Simulation summary

Calculations on Al4As7Ga3 in R3m, rhombohedral (R3m atomic arrangement with 43% mixed pairs) with GGA-PBE yield an energy relative to the R3m ordering with 14% unlike pairs of 1.421 meV atom⁻¹.